Computed values

Crystal	Symmetry	Case	Functional	Remark	Result
amorphous InGaZnO4 of low density (5.24 g/cm³)	-	O atom (bonded to 1 In, 1 Ga and 1 Zn; 2.68 Å from the defect) at an O vacancy (charge +2; the missing O was bonded to 1 In and 2 Ga; nearest metals Ga at 1.9 Å, Ga at 2.2 Å, In at 2.7 Å, Ga at 3.2 Å and Zn at 3.5 Å)	r²SCAN	not checked against measurements; a learned potential made the glass; without the cell's charged background, about 0.2 eV higher per unit of positive charge; with the core hole its sign may differ	O 1s binding energy shift in the initial-state approximation, relative to the O mean in the pristine film 0.25 eV; defect-induced initial-state shift in the O 1s binding energy of the same atom 0.12 eV
amorphous SiO2 surface with an OH density of 4.1 nm⁻²	-	reaction O-H* + (O)2GaMe* → (O)3Ga* + CH4 (later ligand exchange; following O-H* + GaMe3 → O-GaMe2* + CH4 and then O-H* + O-GaMe2* → (O)2GaMe* + CH4; the grafted Ga is bonded to two O of the surface), 1.45 nm² slab cell	ωB97M-V//r²SCAN+rVV10	r2SCAN+rVV10 missed its lab check on barriers; may be largely strain; one patch of a glass that a learned potential made	barrier height 2.49 eV; reverse reaction barrier relative to the adsorbed product state 1.26 eV
initially bare amorphous HfO2, after replacing 7.5 O per nm² by 2 Cl each	-	reaction O(surface) + Cl2(g) → 2 Cl(surface) + 1/2 O2(g), 1.20 nm² cell	rev-vdW-DF2//r²SCAN+rVV10	not checked against measurements; a rebuilt layer, which a real surface needn't reach; one patch of a glass that a learned potential made; the slab may be too thin	ΔE_r averaged over coverage from 0 to this value -0.20 eV
amorphous In-Ga-Zn oxide (In:Ga:Zn = 2:1:1)	-	Zn atom (bonded to 3 O; 3.80 Å from the defect) at an O vacancy holding one H (charge +1; as H on metal; the missing O was bonded to 1 In, 1 Ga and 1 Zn; nearest metals Ga at 1.8 Å, In at 2.3 Å, Zn at 2.6 Å, Ga at 3.3 Å and Zn at 3.5 Å)	r²SCAN	not checked against measurements; a learned potential made the glass; without the cell's charged background, about 0.2 eV higher per unit of positive charge; with the core hole its sign may differ	Zn 1s binding energy shift in the initial-state approximation, relative to the Zn mean in the pristine film 0.54 eV; defect-induced initial-state shift in the Zn 1s binding energy of the same atom 0.08 eV
the gas-phase dissociation Mo(NtBu)2F2 → Mo(NtBu)2F + F	-	-	r²SCAN-D4//ωB97X-D3(BJ)	not checked against measurements	BDE at 0 K 5.60 eV
bare Mo(110)	-	MoCl5 adsorbed on a full inhibitor layer of benzenethiol (bound by PhSH → C6H5* + S* + ½ H2; 2.0 per nm²), 1.54 nm² cell, gas at 10 Pa	transition-state theory on optB88-vdW//r²SCAN+rVV10	not checked against measurements; with estimated vibrations	log10 of the equilibrium fractional coverage by the intact molecule at 400 °C, ignoring reactions 0.0
wurtzite AlN	P6_3mc, hexagonal	H interstitial next to substitutional O on the N site, charge 0, atom: Al with 1 H at 1.69 Å, 3 N at 1.89 to 1.94 Å and 1 O at 2.02 Å, 1.7 Å from the defect	r²SCAN ΔSCF	such values missed their lab check, which had only other elements	Al 2p core-level shift (CLS) referenced to the ideal bulk crystal 0.42 eV; Al 2p BE shift due to initial-state effects, relative to the perfect lattice 0.47 eV; final-state contribution to the Al 2p core-level shift relative to the perfect crystal -0.05 eV
gas-phase reaction Si(NEt2)(OMe)3 → Si(NEt2)(OMe)2 + OMe	-	-	CCSD(T)//PBE0-D3(BJ)	not checked against measurements	bond dissociation enthalpy at 298 K 518.0 kJ/mol
amorphous In-Zn-O with In:Zn = 1:1	-	O atom (bonded to 2 In and 2 Zn at 1.93 to 2.30 Å), sample 1, generated by quenching, no defect introduced	LAK on r²SCAN geometries	such values missed their lab check; a learned potential made the glass; the sign means little, as η is near 1	¹⁷O NMR quadrupolar coupling parameter C_Q 1.15 MHz
Si(100)-(2×1), with one OH and one H on each dimer, and every OH on the same side of the row	-	surface O atom (bonded to H and Si, and to Al of the adsorbate; donating an H bond to O; level with the adsorbate-free surface's top heavy atom) beside intact adsorbed AlEt3, coverage 0.85 per nm²	r²SCAN+rVV10	-	d(O–H) 0.98 Å; d(O–Si) 1.72 Å; length of the O-Al bond to the adsorbed species 1.95 Å; H···A contact length of the donated hydrogen bond (A = O) 2.03 Å
an antiparallel bilayer of PtSe2 in AbC AcB stacking	-	under a vertical pressure of 4 GPa, sites lettered from the bottom, anions in capitals	HSE06 on r²SCAN+rVV10 geometries	not checked against measurements	ΔV (electrostatic potential averaged over atomic sites, top layer − bottom layer) 129.4 mV
titanium nitride (TiN)	Fm-3m, cubic	pulled along [111] under a steady isostatic pressure of 8 GPa, otherwise free to deform, stress and strain zeroed after pressurization	r²SCAN	past the first instability in r2SCAN	strain enthalpy at 20% tensile strain 476.5 meV per atom; strain enthalpy at 22.5% tensile strain 591.4 meV per atom; strain enthalpy at 25% tensile strain 715.5 meV per atom; strain enthalpy at 27.5% tensile strain 847.9 meV per atom; strain enthalpy at 30% tensile strain 987.8 meV per atom; strain enthalpy at 32.5% tensile strain 1134.1 meV per atom
RuOF(a) → RuF(a) + O(a) on the Ru(0001) surface with a preadsorbed nitrogen density of 5.9 atoms/nm²	-	simulation cell of 1.02 nm² in the surface plane	harmonic transition-state theory on RPBE//rev-vdW-DF2	-	200 °C forward rate constant, log10(k/s⁻¹) 9.7; 300 °C forward rate constant, log10(k/s⁻¹) 10.2; 400 °C forward rate constant, log10(k/s⁻¹) 10.5; base-10 logarithm of the per-site reverse rate constant in s⁻¹ at 300 °C and unit coverages 7.2
CdF(g) + e⁻ → Cd(g) + F⁻(g)	-	-	r²SCAN-D4//ωB97X-D3(BJ)	not checked against measurements	reaction threshold energy from thermochemistry at 0 K -0.56 eV
bare Ir(111)	-	O atom (in MoO2; bonded to Mo) of the adsorbed product of the step MoO2Cl* → MoO2* + Cl* (earlier: MoO2Cl2 dissociates at its bond to Cl), coverage 0.98 per nm²	r²SCAN+rVV10	the product may have lower forms	d(O–Mo) 1.69 Å; vertical offset Δz from the highest non-H atom of the pre-adsorption surface 3.5 Å
Cu2O(100) with 5.6 bridging OH per nm² (a model of copper's native oxide)	-	reaction O-H* + AlMe2(OiPr) → O-AlMe2* + iPrOH (AlMe2(OiPr) = isopropoxodimethylaluminium), 1.43 nm² cell	r²SCAN+rVV10	not checked against measurements	ΔE, separated reactants → adsorbed products -2.08 eV; energy of the separated products relative to the separated reactants -0.83 eV; byproduct desorption energy, E_des 1.24 eV